Calculated properties

Ba1 N2 Sn1 [I-42d, tetragonal] | PBEsol | ε_s: 19.0
Nb1 S2 Se6 Sn3 [P3m1, trigonal] | r2SCAN+D3(BJ) | calculated E_g: 0.00 eV
Cu4 Li1 Nb1 [F-43m, cubic] | PET-OMat-S (machine-learned potential) | enthalpy of formation: 0.13 eV per atom
C4 Cr1 Nb3 [Pm-3m, cubic], -1% biaxial strain in the (001) plane | HSE06 | N(E) within ~0.2 eV of E_F: 0.248 states/eV per atom | spin polarization around the Fermi energy: -18.78 % | largest on-site spin moment: 2.477 μB | elastic strain energy: 4.876 meV per atom | half-trace of the in-plane stress tensor (compression negative): -7.566 GPa
F2 Se1 Te1 Y2 [C2/m, monoclinic] | r2SCAN | shortest Y nearest-neighbour distance: 2.364 angstrom | maximum distance from Y to its first-shell neighbors: 3.004 angstrom
Br8 Ca1 Sr3 [I4/mmm, tetragonal], +3% uniaxial strain along [001], other dimensions held | r2SCAN | elastic strain energy: 5.857 meV per atom | axial stress under uniaxial loading (tensile positive): 1.845 GPa
KBrCl2 [R-3m], +3% shear strain between [1-100] and [0001] | PBEsol | elastic strain energy: 0.032 meV per atom | shear component of the stress tensor: 0.009 GPa
C1 Ta1 V2 [P6_3/mmc, hexagonal] | HSE06 | enthalpy of formation: -0.38 eV per atom